Simulation summary

[PW91] Ga2NP (space group P3m1): mean density of states in a window of roughly ±0.2 eV centred on E_F = 0.083 states/eV per atom
[PBE] Ni3Bi4 (space group C2/m): mean density of states in a window of roughly ±0.2 eV centred on E_F = 0.494 states/eV per atom
[PBEsol] Cu2Ru (space group I4/mmm), (001) surface, film 17.5 angstroms in thickness: mean density of states in a window of roughly ±0.2 eV centred on E_F = 0.932 states/eV per atom
[vdW-DF-cx] ZrHf (space group R-3m), (10-10) surface, film 6.4 angstroms in thickness: mean density of states in a window of roughly ±0.2 eV centred on E_F = 1.356 states/eV per atom
[LDA (VWN)] rock-salt TiN, (001) surface, film 10.6 angstroms in thickness: mean density of states in a window of roughly ±0.2 eV centred on E_F = 0.433 states/eV per atom
[LDA] Al3Cu (space group Pm-3m): mean density of states in a window of roughly ±0.2 eV centred on E_F = 0.345 states/eV per atom, average band velocity magnitude at E_F = 12.97 10⁵ m/s
[PBE] Sn2Na (space group Fmmm), (100) surface, film 4.7 angstroms in thickness (remark: doubtful): mean density of states in a window of roughly ±0.2 eV centred on E_F = 0.479 states/eV per atom
[PBE+D3(BJ)] NbSe2 (space group P6_3/mmc), nanosheet, 3-layer: mean density of states in a window of roughly ±0.2 eV centred on E_F = 0.894 states/eV per atom
[optB88-vdW] Al2Ni (space group P2_1/m), (010) surface, film 5.6 angstroms in thickness: mean density of states in a window of roughly ±0.2 eV centred on E_F = 0.586 states/eV per atom
[LDA] SrPd2BiP (space group I4mm): mean density of states in a window of roughly ±0.2 eV centred on E_F = 0.449 states/eV per atom
[PBEsol] MnTiBa2Sb4 (space group I-4m2), (100) surface, film 11.1 angstroms in thickness (remark: doubtful): mean density of states in a window of roughly ±0.2 eV centred on E_F = 0.670 states/eV per atom, spin polarisation in the vicinity of the Fermi level = -39.39 %, largest atomic spin magnetic moment = 3.968 μB
[r2SCAN+D3(BJ)] YZrCl2 (space group R3m), sheet, 2 layers: mean density of states in a window of roughly ±0.2 eV centred on E_F = 0.778 states/eV per atom
[PBEsol] pyrite-type Bi2Pt, (001) surface, film 13.4 angstroms in thickness: mean density of states in a window of roughly ±0.2 eV centred on E_F = 0.401 states/eV per atom
[PBE] Ag3Au, film with its surfaces parallel to the (0001) planes, ~7 Å thick, outermost Ag replaced by Pt (remark: doubtful): mean density of states in a window of roughly ±0.2 eV centred on E_F = 0.779 states/eV per atom
[PBE+SOC] NiGe, film with its surfaces parallel to the (100) planes, thickness: approx. 8 Å: mean density of states in a window of roughly ±0.2 eV centred on E_F = 0.570 states/eV per atom
[WC] In2Pd, film with its surfaces parallel to the (010) planes, film thickness ca. 7 Å, Miller indices {100} in the underlying tetragonal lattice, Sn substitution at the outermost In positions (remark: doubtful): mean density of states in a window of roughly ±0.2 eV centred on E_F = 0.487 states/eV per atom